AsGa4P2Sb (space group P-4m2); PBEsol; directionally averaged hole effective mass (harmonic mean): 0.109 m₀; G_Hill: 43.07 GPa; Young's modulus (Voigt–Reuss–Hill average): 107.4 GPa; elastic stiffness c11: 137.6 GPa; elastic stiffness c12: 24.56 GPa
RbRhS2 (space group R-3m); r²SCAN; directionally averaged hole effective mass (harmonic mean): 1.160 m₀
AlLuO6Sc2 (space group R3); mBEEF (remark: doubtful: the cell isn't fully relaxed); directionally averaged hole effective mass (harmonic mean): 2.018 m₀; formation energy referenced to the R3 phases of LuSc3O6 and LuAl3O6: 41.59 meV per atom
Hg2Mg2S3Se (space group Pmm2); AM05; directionally averaged hole effective mass (harmonic mean): 0.336 m₀
Cd5SSeTe3 (space group R3m); r²SCAN; directionally averaged hole effective mass (harmonic mean): 0.236 m₀
FH4K5 (space group R-3m); AM05; directionally averaged hole effective mass (harmonic mean): 2.198 m₀; G_Hill: 11.95 GPa; Young's modulus (Voigt–Reuss–Hill average): 28.89 GPa; elastic stiffness c11: 32.22 GPa; elastic stiffness c12: 8.34 GPa
KNa2TlBrCl3 (space group Pm); HSE03; directionally averaged hole effective mass (harmonic mean): 1.325 m₀; G_Hill: 9.83 GPa; Young's modulus (Voigt–Reuss–Hill average): 25.27 GPa; maximum zone-centre vibrational frequency of the computational cell: 165.3 cm⁻¹; formation energy referenced to the P2/m phases of KNa2TlCl4 and KNa2TlBr4: 3.140 meV per atom; νH: 0.285
LuInV2O8 (space group I-4m2); r²SCAN; directionally averaged hole effective mass (harmonic mean): 5.330 m₀; maximum zone-centre vibrational frequency of the computational cell: 934.0 cm⁻¹